Calculated properties

Crystal & System & Theory & Remark & ¹⁷O QCC (C_Q) [MHz] \\
\hline
a-InGaO (In:Ga = 2:1) & O atom (bonded to 3 In and 1 Ga; 2.92 Å from the defect) at an O vacancy (charge 0; the missing O was bonded to 1 In and 2 Ga; nearest metals Ga at 1.7 Å, Ga at 2.0 Å, In at 2.4 Å, In at 2.9 Å and Ga at 3.7 Å) & LAK on r2SCAN geometries & such values missed their lab check; a learned potential made the glass; it may ionize in a larger cell & 3.11 \\
amorphous In-Ga oxide (In:Ga = 1:5) & O atom (bonded to 4 Ga; to 3 Ga without the defect; 2.81 Å from the defect) at an O vacancy holding one H (charge +1; as H on metal; the missing O was bonded to 1 In and 2 Ga; nearest metals Ga at 1.7 Å, Ga at 1.8 Å, In at 2.6 Å, Ga at 3.3 Å and In at 3.7 Å) & LAK on r2SCAN geometries & such values missed their lab check; a learned potential made the glass & -1.89 \\
a-InGaO (In:Ga = 1:1) & O atom (bonded to 3 In and 1 Ga at 1.90 to 2.29 Å), non-defective cell, melt-quench realization 7 & r2SCAN with semicore states & such values missed their lab check; a learned potential made the glass & 2.02 \\
a-InGaZnO$_{4}$ model prepared by cooling at 3 K/ps & O atom (bonded to 2 Ga and 1 Zn at 1.86 to 1.96 Å), non-defective cell, melt-quench realization 6 & LAK on r2SCAN geometries & such values missed their lab check; a learned potential made the glass & 5.38 \\
amorphous In-Zn oxide (In:Zn = 5:1) & O atom (bonded to 3 In and 1 Zn; to 3 In without the defect; 3.69 Å from the defect) at interstitial H (charge -1; as a hydroxyl; nearest metals Zn at 2.3 Å, Zn at 2.6 Å, In at 2.7 Å, In at 2.7 Å and In at 3.0 Å) & LAK on r2SCAN geometries & such values missed their lab check; a learned potential made the glass; it may ionize in a larger cell; metals trap two of the electrons, and in HSE06 such forms are almost never as stable as charge +1; includes a lasting rearrangement of the glass & 3.95 \\
a-InZnO (In:Zn = 2:1) & O atom (bonded to 3 In and 1 Zn; 3.42 Å from the defect) at an O vacancy (charge +2; the missing O was bonded to 3 In; nearest metals In at 2.1 Å, In at 2.5 Å, In at 2.8 Å, Zn at 3.0 Å and Zn at 3.3 Å) & LAK on r2SCAN geometries & such values missed their lab check; a learned potential made the glass; includes a lasting rearrangement of the glass; the sign means little, as η is near 1 & 3.03 \\